First-principles data

With PET-OMat-S (machine-learned potential), we obtain for Fe2Pd6CuAg [Cm] (remark: doubtful: the cell and its end members may not have kept one structure) a ΔE<sub>mix</sub> vs. C2/m FePd<sub>3</sub>Cu and C2/m FePd<sub>3</sub>Ag of 14.22 meV/atom.